Task: estimate the r2SCAN meta-GGA result for the nearest metal to an H on metal at interstitial H (charge -1) in amorphous In-Ga oxide (In:Ga = 2:1) (remark: such values missed their lab check; a learned potential made the glass; some sites aren't minima in HSE06; some sites include a lasting rearrangement of the glass; most sites probably have a lower form).
Answer: absolute ⁷¹Ga C_Q (mean of 11 sites where that metal is Ga) 17.0 MHz, smallest absolute ⁷¹Ga NQCC (C_Q) across 11 sites where that atom is Ga 7.4 MHz, upper end of the range of unsigned ⁷¹Ga quadrupole couplings C_Q at 11 such gallium sites 29.1 MHz, 1σ scatter in the magnitude of C_Q(⁷¹Ga) over 11 sites occupied by Ga 7.7 MHz, mean ⁷¹Ga quadrupolar coupling strength C_Q (magnitude) over 5 sites bonded to 3 O and 1 H 21.2 MHz and mean ⁷¹Ga quadrupolar coupling strength C_Q (magnitude) over 5 sites bonded to 4 O and 1 H 13.9 MHz

Q: What does r2SCAN+rVV10 give for sphalerite-type GaN with Ca and Ge occupying 25% and 25% of the cation sublattice, respectively (zero pressure, one Ga24Ca12Ge12N48 SQS) (remark: not checked against measurements)?
A: The energy relative to the wurtzite phase is 73.2 meV per formula unit.

Task: estimate the r2SCAN molecular dynamics result for the recoil ejection of H from the surface of Si(111), with one H on each top Si atom (kick 25° from the outward normal at a random open azimuth to the H atom, which has 1 H-Si bond to the surface and is outermost, 1.15 nm² cell at 0 K) (remark: this method missed its lab check on differences between elements' cohesive energies).
Answer: threshold recoil energy 3.69 eV and ratio of the threshold recoil energy Tth to the fixed-atom removal energy E_rem 1.05

Q: What does RPBE//r2SCAN+rVV10 give for the reaction O-H* + MgCp2 → O-Mg(C5H5)* + CpH (first ligand exchange) on hydroxylated (101) surface of α-cristobalite SiO2, 4.9 OH nm⁻², all single silanols (1.63 nm² surface cell) (remark: r2SCAN+rVV10 missed its lab check on barriers)?
A: The ΔE‡ (largest minimum-to-saddle-point energy rise) is 0.39 eV.

Task: estimate the DD-PBE0 on HSE06 geometries result for a Nb substitutional on Hf paired with a F interstitial in monoclinic hafnium dioxide (charge -1, spin 1/2, about C1 symmetry, nucleus: Nb with 7 O at 2.02 to 2.35 Å and 1 F at 2.50 Å, part of the defect and with the most spin) (remark: transition-metal guests' couplings missed their lab check; much of the isotropic part may be the PAW potential's error; the PAW potential put a test molecule's isotropic part far off; the orbital term is left out, and may be large).
Answer: ⁹³Nb Fermi contact hyperfine coupling a_iso -284 MHz

Q: What does r2SCAN meta-GGA give for B trapped at a vacancy of Mo in MoSi2 (I4/mmm) (remark: not checked against measurements)?
A: The base-10 logarithm of the number of vacancies per host atom needed to bind half of the boron atoms at 100 °C is -10.1, the base-10 logarithm of the number of vacancies per host atom needed to bind half of the boron atoms at 400 °C is -6.1 and the base-10 logarithm of the number of vacancies per host atom needed to bind half of the boron atoms at 800 °C is -4.2.

Task: estimate the PBEsol on HSE06 geometries result for a Ti substitutional on Hf paired with a vacant Si site in tetragonal hafnium orthosilicate (HfSiO4) (#141) (charge -3, spin 1/2, about Cs symmetry, nucleus: Ti with 6 O at 1.75 to 2.39 Å, part of the defect, 3.73 Å from the atom with the most spin) (remark: transition-metal guests' couplings missed their lab check).
Answer: isotropic part of the ⁴⁷Ti hyperfine tensor 0.03 MHz and axial component of the ⁴⁷Ti hyperfine tensor, (A∥ − a_iso)/2 -0.14 MHz

Task: estimate the B3LYP-D4/C-PCM result for the second transition state in the aqueous cleavage of the Si-O bond of Si(CH3)(OH)2-OH (a cluster model of a low-k organosilicate) by water (helped by H3PO4) (3 further explicit waters, etchant at 1 mol/L, associative path; at this point: Si-O breaks and 2 H transfers).
Answer: length of the Si–O bond to the leaving group 2.033 Å and magnitude of the imaginary wavenumber 296 1/cm

Q: What does r2SCAN+rVV10 on r2SCAN geometries give for one impact of a neutral 35 eV Ar atom on bare Cu(111) surface (impact along the surface normal, aimed at 0.1 Å from the centre of the broadest gap between the top-lying atoms, b = 1.36 Å and b = 1.47 Å relative to two top Cu atoms, slab at 0 K, at the peak of the force on the projectile) (remark: not checked against measurements; one trajectory, not a mean)?
A: The P.E. w.r.t. the resting slab and a non-interacting projectile is 16.40 eV.

Task: estimate the DD-r2SCAN result for Zn on the Ga site paired with a vacant Ga site in monoclinic IGZO (InGaZnO4) (#10) (cation-ordered structure, total magnetic moment 2 μB for q = 0 and 1 μB for q = -1) (remark: such values missed their lab check).
Answer: Eem^vert (e⁻ capture, initial q = 0) 0.10 eV, vertical photoionisation energy for electron release from charge state -1 3.46 eV, vertical luminescence energy for valence-band hole capture, initial defect charge -1 0.62 eV and vertical absorption energy for exciting a valence band electron to the defect at charge 0 3.98 eV

Q: What does LAK on r2SCAN geometries give for a Ga atom (bonded to 4 O; 3.65 Å from the defect) at an O vacancy with one H 2.1 Å away (charge -1; as H on metal; the missing O was bonded to 3 Ga; the metals nearest to the vacant site are Ga at 1.4 Å, Ga at 1.6 Å, Ga at 2.2 Å, Ga at 3.2 Å and Ga at 3.6 Å) in amorphous Ga2O3 (remark: such values missed their lab check; a learned potential made the glass; metals trap two of the electrons; the sign means little, as η is near 1)?
A: The nuclear quadrupole coupling constant C_Q of ⁷¹Ga is 16.9 MHz.

Task: estimate the HSE06 ΔSCF on r2SCAN geometries result for an O atom (neighbours Ga at 1.80 Å (which has 4 O), Zn at 1.89 Å (4 O), Zn at 1.95 Å (4 O)) in amorphous 1:3:6 indium-gallium-zinc oxide (pristine structure from quench run 8) (remark: not checked against measurements; a learned potential made the glass).
Answer: O 1s chemical shift in binding energy, referenced to the average of all O sites in the defect-free film -0.35 eV

Task: estimate the DD-PBE0 on HSE06 geometries result for an O substitutional on P paired with a Si substitutional on Ga in gallium(III) phosphide (GaP) (charge +1, spin 1/2, about Cs symmetry, nucleus: Ga with 4 P at 2.36 to 2.39 Å, 3.82 Å from the atom with the most spin, mean of 2 alike) (remark: this charge is never the stable one; the isotropic part lacks core polarization).
Answer: isotropic hyperfine parameter a(⁶⁹Ga) 55.5 MHz and anisotropic part (A∥ − a_iso)/2 of the ⁶⁹Ga hyperfine interaction 2.09 MHz

Task: estimate the r2SCAN meta-GGA result for the recoil ejection of AsCl from the surface of clean GaAs(110) surface after addition of 1.5 Cl/nm² (AsCl launched as a whole along the outward normal, its As having 3 bonds to surface Ga and lying 1.99 Å below the outermost atom, 1.35 nm² surface cell, T = 0 K) (remark: not checked against measurements).
Answer: energy required to fully detach neutral AsCl without re-optimisation of either fragment 4.62 eV

Q: What does HSE06 + transition-state theory with a kT/h prefactor give for a Ga dangling bond (backed by three N) near the interface of SiO2 on the polar faces of GaN (0.7 Å into the GaN from interface 1, the Ga face, (0001), of GaN against SiO2, total charge 0, reaction: among the atoms of Ga-H + H′2, a step that breaks Ga-O, Ga-H and H-H and forms Ga-H and H-H) (remark: one path at one site in one model; a more direct path may be much lower; not checked against measurements)?
A: The log10 of the ZPE-corrected forward rate constant in s⁻¹ at 125 °C is 2.0 and the log10 of the ZPE-corrected forward rate constant in s⁻¹ at 400 °C is 6.7.

Q: What does HSE06 hybrid DFT give for a vanadium substitutional on Si in 4H-silicon carbide (4H polytype, charge -1, spin 1, on the quasi-cubic site of Si, about C3v symmetry, nucleus: Si with 4 C at 1.84 to 1.90 Å, 3.09 Å from the atom with the most spin, mean of 6 alike) (remark: the isotropic part lacks core polarization)?
A: The isotropic part of the ²⁹Si hyperfine tensor is -15.3 MHz and the ²⁹Si anisotropic hyperfine parameter b (with A∥ = a + 2b) is -0.93 MHz.